Simulation summary

When the band of the bend of SiH bonded to three Si (2 modes per cell) at the reacting site after the step NH3(g) → NH2* + H* (at two bonded surface atoms (bare Si and bare Si)) on otherwise H-covered Si(110) (1.3 nm² cell) is calculated with r2SCAN+rVV10 (remark: the product may have lower forms), the lowest harmonic frequency in the band is 618 1/cm and the position of the band's highest-lying mode in the harmonic approximation is 631 1/cm.

We ran r2SCAN+rVV10 on the band of the bend of OH bonded to Si (mixed with the rock of CH3 bonded to N; the higher in wavenumber of 2 such; 2 modes per cell) at the reacting site before the step O-H* + O-Hf(C5H5)(NMe2)2* → (O)2Hf(C5H5)(NMe2)* + HNMe2 (earlier: HfCp(NMe2)3 binds at O-H and loses NMe2 as HNMe2) on amorphous SiO2 with 4.1 OH per nm² (1.5 nm² cell) (remark: such values missed their lab check in r2SCAN+rVV10; one small patch, and a learned potential made the glass) and found that its lowest harmonic frequency in the band is 1117 1/cm and its position of the band's highest-lying mode in the harmonic approximation is 1149 1/cm.